Simulation summary

formula, space group, case, method, result
TiCuAl, I4mm, on the lattice of NiCuAl, DFT-PBEsol, ⟨ρλ⟩ (orientational average) 11.06 10⁻¹⁶ Ω m²; basal-plane ρλ 10.07 10⁻¹⁶ Ω m²; c-axis resistivity–mean free path product 13.75 10⁻¹⁶ Ω m²; ν (Hill average) 0.412
α-NiS, -, using the NiAs cell parameters, DFT-PBE, ⟨ρλ⟩ (orientational average) 8.338 10⁻¹⁶ Ω m²; basal-plane ρλ 10.90 10⁻¹⁶ Ω m²; c-axis resistivity–mean free path product 5.671 10⁻¹⁶ Ω m²